| Crystal | Space group | Case | Theory | Grain-interior phonon thermal conductivity parallel to a at 100 nm grain size [W/mK] | Single-grain lattice thermal conductivity κl (b axis, 100 nm grain) [W/mK] | Lattice thermal conductivity along the c axis within a single 100 nm grain [W/mK] |
|---|---|---|---|---|---|---|
| magnesium hafnate (MgHfO3) | R-3, #148 | T = 300 K | r²SCAN | 5.0 | 5.0 | 4.4 |